First-principles data

DFT-r2SCAN predicts that cubic Ca3GaO (Pm-3m) ((001) plane strained biaxially by -0.8%) has a d_min(Ga–first shell) of 3.349 Å.